{"formula": "mawbyite (PbFe2(AsO4)2(OH)2)", "experiment": "PbFe2(AsO4)2(OH)2 (carminite, Cccm): density = 5.22 g/cm³ (natural mineral, Western Australia)", "xc": "r2SCAN+U", "ρ_calc [g/cm³]": 5.30, "energy relative to competing phases [meV atom⁻¹]": 7}
{"formula": "Ca2CdP2", "sg": "Cmc21, orthorhombic", "xc": "r2SCAN meta-GGA", "ρ_calc [g/cm³]": 3.56, "energy relative to competing phases [meV atom⁻¹]": -49, "cohesion energy [eV per atom]": 3.49}
{"formula": "LuTi2N", "sg": "Cmmm, orthorhombic", "xc": "r2SCAN meta-GGA", "ρ_calc [g/cm³]": 7.40, "energy relative to competing phases [meV atom⁻¹]": 132, "cohesion energy [eV per atom]": 5.58, "total DOS at the Fermi energy [per eV per atom]": 0.86}
{"formula": "gamma-VH2", "sg": "Fm-3m", "case": "no spin", "experiment": "VH2 (Fm-3m): density = 4.51 g/cm³, cohesive energy = 3.42 eV per atom", "xc": "r2SCAN meta-GGA", "ρ_calc [g/cm³]": 4.79, "cohesion energy [eV per atom]": 3.34, "total DOS at the Fermi energy [per eV per atom]": 0.442}
{"formula": "TlOH·H2O", "sg": "Cmc21, orthorhombic", "xc": "rev-vdW-DF2", "ρ_calc [g/cm³]": 5.66, "energy relative to competing phases [meV atom⁻¹]": -6}
{"formula": "hexagonal Mn3Sn", "xc": "r2SCAN meta-GGA", "ρ_calc [g/cm³]": 7.13, "energy relative to competing phases [meV atom⁻¹]": 17, "cohesion energy [eV per atom]": 3.28, "total DOS at the Fermi energy [per eV per atom]": 0.73}
{"formula": "La2Ir5B4", "sg": "Fmmm", "xc": "r2SCAN meta-GGA", "ρ_calc [g/cm³]": 13.37, "energy relative to competing phases [meV atom⁻¹]": -15, "cohesion energy [eV per atom]": 7.01, "total DOS at the Fermi energy [per eV per atom]": 0.26}
{"formula": "Li2CaI4", "sg": "C2/m", "xc": "r2SCAN meta-GGA", "ρ_calc [g/cm³]": 3.60, "energy relative to competing phases [meV atom⁻¹]": 23, "cohesion energy [eV per atom]": 3.04}
{"formula": "Rb2NaAu7", "sg": "Cmmm", "xc": "r2SCAN meta-GGA", "ρ_calc [g/cm³]": 9.82, "energy relative to competing phases [meV atom⁻¹]": 48, "cohesion energy [eV per atom]": 2.93, "total DOS at the Fermi energy [per eV per atom]": 0.24}
{"formula": "Sc5Se2", "sg": "C2/c, monoclinic", "xc": "r2SCAN meta-GGA", "ρ_calc [g/cm³]": 4.12, "energy relative to competing phases [meV atom⁻¹]": 78, "cohesion energy [eV per atom]": 4.57, "total DOS at the Fermi energy [per eV per atom]": 0.94}
{"formula": "BaYSb", "sg": "I4/mmm, tetragonal", "case": "ISPIN = 1", "xc": "r2SCAN meta-GGA", "ρ_calc [g/cm³]": 5.30, "cohesion energy [eV per atom]": 3.90, "total DOS at the Fermi energy [per eV per atom]": 1.589}
{"formula": "VCo", "sg": "I41/amd, tetragonal", "xc": "r2SCAN meta-GGA", "ρ_calc [g/cm³]": 7.77, "energy relative to competing phases [meV atom⁻¹]": 182, "cohesion energy [eV per atom]": 4.67, "total DOS at the Fermi energy [per eV per atom]": 1.04}